Calculated properties

Ta3Nb on amorphous SiO2
functional: r2SCAN
remark: a learned potential made the glass; the effective work function missed its lab check
unrelaxed work of separation: 2.457 J/m²

AgCr$_{2}$S$_{4}$ (C2/m, no. 12)
functional: r²SCAN+SOC
MAE density: 0.017 MJ/m³
MAE: 0.0070 meV per magnetic atom

BaGaSnH (P3m1, no. 156), antisite tin on the gallium sublattice
functional: DD-RSH-CAM
trap level E$_{t}$ − E$_{v}$ (+1/−1): 0.66 eV
trap depth E$_{c}$ − E$_{t}$ (+1/−1): 0.16 eV

La$_{6}$RuRh$_{2}$Ir (R3, no. 146)
functional: r2SCAN
principal EFG component V$_{zz}$ at the Ir site: -14.4 ×10²¹ V/m²
EFG asymmetry parameter η at the Ir site: 0.00

film of amorphous ScO$_{1.09}$N$_{0.27}$ on SiGe
functional: r2SCAN
remark: a learned potential made the glass; this method failed its lab check
gate dielectric density: 3.675 g/cm3
insulator's high-frequency relative permittivity ε$_{∞}$: 4.837

rutile SnO$_{2}$ (P4$_{2}$/mnm, no. 136), boron in an interstitial position
functional: HSE06
remark: further charges may be stable
trap level E$_{t}$ − E$_{v}$ (+3/+2): 2.62 eV
trap depth E$_{c}$ − E$_{t}$ (+3/+2): 0.22 eV
trap level E$_{t}$ − E$_{v}$ (+2/+1): 2.74 eV
trap depth E$_{c}$ − E$_{t}$ (+2/+1): 0.10 eV
trap level E$_{t}$ − E$_{v}$ (+1/0): 2.81 eV
trap depth E$_{c}$ − E$_{t}$ (+1/0): 0.03 eV

A-La$_{2}$O$_{3}$, tungsten on the lanthanum site
functional: r²SCAN with HSE06 band edges
remark: further charges may be stable
zero-phonon line for hole capture in charge state +2: 3.40 eV
Franck–Condon relaxation energy on hole trapping by the +2 charge state: 1.06 eV
average vibrational quantum for hole capture by a center of charge +2: 65 meV
lower bound on the Huang–Rhys factor S for hole capture in charge state +2: 16.2
classical activation energy for non-radiative capture of a hole by the defect with charge +2: 1.29 eV
luminescence band maximum for radiative capture of a hole by the defect with charge +2: 2.34 eV

MnAl$_{10}$ (Fd$\bar{3}$m, no. 227)
functional: r2SCAN
Curie temperature: 502 K
molecular-field ordering temperature: 664 K
Weiss temperature θ$_{W}$: 664 K
energy span of the magnon dispersion: 244 meV

EuMg$_{3}$SiN$_{4}$ (I4$_{1}$/a, no. 88)
functional: r²SCAN+SOC
orbital moment of Eu for c-axis magnetisation: -0.026 μB
orbital moment per Eu atom (M ∥ a): -0.046 μB

Sr2Ir3AuGa4 (P-4m2)
functional: r2SCAN
principal EFG component V$_{zz}$ at the Au site: 25.1 ×10²¹ V/m²
EFG asymmetry parameter η at the Au site: 0.00

glassy SiN$_{1.333}$, copper on the silicon site
functional: HSE06
remark: this method missed its lab check in oxides; a learned potential made the glass
SD of vertical charge transition level from E$_{VBM}$ across defect sites (q: -2 → -1): 0.09 eV

matlockite-type SrClF (P4/nmm), interstitial Sr, in the growth that favours it most
functional: r²SCAN with HSE06 band edges
remark: further charges may be stable
defect formation energy ΔH$_{D}$,q (q = +1, E$_{F}$ = E$_{V}$): -0.08 eV

MoNi$_{4}$Pt$_{3}$ (I4/mmm, no. 139)
functional: r²SCAN+SOC
orbital moment of Ni for c-axis magnetisation: 0.022 μB
orbital moment per Ni atom (M ∥ a): 0.009 μB

SrRu$_{2}$O$_{6}$ (P6$_{3}$/mcm, no. 193)
functional: r²SCAN+SOC
orbital moment of Ru for c-axis magnetisation: -0.010 μB
orbital moment per Ru atom (M ∥ a): -0.013 μB

CaIr$_{2}$Zn$_{2}$B (P4/mmm, no. 123), 193Ir Mössbauer spectrum
functional: r2SCAN
quadrupolar splitting for Ir: -4.01 mm/s
principal EFG component V$_{zz}$ at the Ir site: -24.3 ×10²¹ V/m²
EFG asymmetry parameter η at the Ir site: 0.66

Mn$_{5}$SnO$_{8}$ (C2, no. 5)
functional: r2SCAN
Weiss temperature θ$_{W}$: -399 K

BaCaMnTe$_{3}$ (Cmcm, no. 63)
functional: r²SCAN+SOC
manganese orbital moment m$_{orb}$ for the [1 −0.01 0] spin direction: 0.037 μB
manganese orbital moment m$_{orb}$ for the [0.09 1 0] spin direction: 0.034 μB

ErGe2Ni2 (I4/mmm, #139)
functional: r2SCAN
hyperbolic bandwidth: 0.00 eV

Y3MgAgAu2Al2 (Amm2)
functional: r2SCAN
principal EFG component V$_{zz}$ at the Au site: 23.9 ×10²¹ V/m²
EFG asymmetry parameter η at the Au site: 0.27

BaSi$_{7}$P$_{10}$ (P1, no. 1), gadolinium on the barium site
functional: r²SCAN with HSE06 band edges
remark: further charges may be stable; 4f levels left out
trap level E$_{t}$ − E$_{v}$ (+1/0): 1.25 eV
trap depth E$_{c}$ − E$_{t}$ (+1/0): 0.13 eV

TiN (001)–α-cristobalite-structured SiO$_{2}$ (111) interface
functional: r²SCAN+rVV10 with HSE06 band edges
n-type Schottky barrier: 3.17 eV

Ru2Ir (Pnma)
functional: r2SCAN
principal EFG component V$_{zz}$ at the Ir site: -1.43 ×10²¹ V/m²
EFG asymmetry parameter η at the Ir site: 0.20
magnitude of C$_{Q}$(Ir): 28.2 MHz
highest NQR transition frequency for Ir: 14.2 MHz

half-Heusler TaFeSb (F-43m)
functional: HSE06+SOC
intrinsic Seebeck coefficient at 900 K with DOS scattering: -752 uV/K

Pd$_{5}$Pt$_{2}$Au (C2/m, no. 12), 197Au Mössbauer spectrum
functional: r2SCAN
quadrupolar splitting for Au: -0.73 mm/s
principal EFG component V$_{zz}$ at the Au site: -6.85 ×10²¹ V/m²
EFG asymmetry parameter η at the Au site: 0.04